Simulation summary

When a neutral C interstitial in Mg4IrCu (P4/mmm) (24-atom cell, from the pure elements) is calculated with MACE-MPA-0 (machine-learned potential), the E_f is 1.59 eV.
When Sc2Ir (Fd-3m, no. 227) is calculated with r2SCAN meta-GGA, the formation energy per atom is -0.83 eV per atom.